Computed values

Fe2NiGa inverse Heusler alloy (110), film thickness 4.0 Å | PBEsol+DMFT | largest lasting moment of a d shell in the paramagnet 2.549 μB | largest instantaneous moment of a d shell 2.757 μB
ScSbSeTe2 (P1), neutral Sc vacancy (site 3 of 3), 30-atom cell | r2SCAN+D3(BJ) (remark: doubtful: the cell, or its vacuum, may be too small for this result) | mean outward shift of the defect site's first shell of neighbours 0.225 Å | largest shift of a host atom 0.642 Å
SrRh2B2 (010) (Fddd, No. 70), film thickness 9.3 Å | r2SCAN+D3(BJ)-ATM | density of states within about 0.2 eV of the Fermi level 0.419 states/eV per atom
ScHf2B6 (P-31m, No. 162), W substitutional on Hf, substituted fraction x = 1/12 | OFR2 | refractive index at 589 nm 3.860 | refractive index at 193 nm 1.990 | extinction coefficient at 193 nm 1.821